r2SCAN gives La2AuZn3Ge4 (P-4m2, no. 115) an absorption of a small sphere in water (400 to 700 nm) of 12 μm²/μm³ and an absorption of a small sphere in water (700 to 1350 nm) of 4.1 μm²/μm³.
r2SCAN predicts that Mg6HgCd2 (P-62m, no. 189) has an absorption of a small sphere in water (400 to 700 nm) of 6.4 μm²/μm³ and an absorption of a small sphere in water (700 to 1350 nm) of 1.9 μm²/μm³.
r2SCAN gives FeRhAl2 (P4/mmm) an absorption of a small sphere in water (400 to 700 nm) of 22 μm²/μm³ and an absorption of a small sphere in water (700 to 1350 nm) of 4.3 μm²/μm³.
r2SCAN predicts that RhPdCu6 (P4/mmm, no. 123) has an absorption of a small sphere in water (400 to 700 nm) of 18 μm²/μm³ and an absorption of a small sphere in water (700 to 1350 nm) of 4.9 μm²/μm³.
r2SCAN predicts that ZrTiSbP (P-3m1) has an absorption of a small sphere in water (400 to 700 nm) of 12 μm²/μm³ and an absorption of a small sphere in water (700 to 1350 nm) of 5.8 μm²/μm³.
r2SCAN predicts that YPd2GeSi (I4mm, no. 107) has an absorption of a small sphere in water (400 to 700 nm) of 25 μm²/μm³ and an absorption of a small sphere in water (700 to 1350 nm) of 6.2 μm²/μm³.
r2SCAN predicts that Y3Rh7Ge4 (C2/m, no. 12) has an absorption of a small sphere in water (400 to 700 nm) of 15 μm²/μm³ and an absorption of a small sphere in water (700 to 1350 nm) of 4.6 μm²/μm³.
r2SCAN+U gives CaScCr2O8 (I-4m2) an absorption of a small sphere in water (400 to 700 nm) of 2.7 μm²/μm³ and an absorption of a small sphere in water (700 to 1350 nm) of 0.22 μm²/μm³.
r2SCAN gives Sr2PdAl3 (P6_3/mmc, no. 194) an absorption of a small sphere in water (400 to 700 nm) of 18 μm²/μm³ and an absorption of a small sphere in water (700 to 1350 nm) of 7.1 μm²/μm³.
r2SCAN predicts that Mg3Pt4Al7 (C2/m, no. 12) has an absorption of a small sphere in water (400 to 700 nm) of 17 μm²/μm³ and an absorption of a small sphere in water (700 to 1350 nm) of 3.2 μm²/μm³.
r2SCAN predicts that Mg8RhPd2 (C2/m, no. 12) has an absorption of a small sphere in water (400 to 700 nm) of 22 μm²/μm³ and an absorption of a small sphere in water (700 to 1350 nm) of 3.1 μm²/μm³.
r2SCAN predicts that LaAuGa (P-6m2) has an absorption of a small sphere in water (400 to 700 nm) of 20 μm²/μm³ and an absorption of a small sphere in water (700 to 1350 nm) of 5.7 μm²/μm³.